Q: What does PBEsol on HSE06 geometries give for a P$_{C}$-B$_{C}$ pair in 4H-SiC (4H polytype, charge +1, spin 1/2, on the quasi-cubic site of C and the quasi-cubic site of C, about C1 symmetry, nucleus: Si with 4 C at 1.88 to 1.90 Å, 4.76 Å from the atom with the most spin) (remark: the isotropic part lacks core polarization)?
A: The isotropic ²⁹Si hyperfine parameter A$_{iso}$ is -5.70 MHz and the anisotropic part b of the silicon-29 hyperfine interaction (where A∥ = a + 2b) is -2.66 MHz.

Q: What does r²SCAN on HSE06 geometries give for a Ni$_{i}$-Zn$_{Si}$ pair in Si-I (charge 0, spin 1, about C3v symmetry, nucleus: Si with 4 Si at 2.36 to 2.37 Å, 2.97 Å from the atom with the most spin, mean of 3 alike) (remark: the ground state is unsure; the isotropic part lacks core polarization)?
A: The isotropic ²⁹Si hyperfine parameter A$_{iso}$ is -10.2 MHz and the anisotropic part b of the silicon-29 hyperfine interaction (where A∥ = a + 2b) is -0.66 MHz.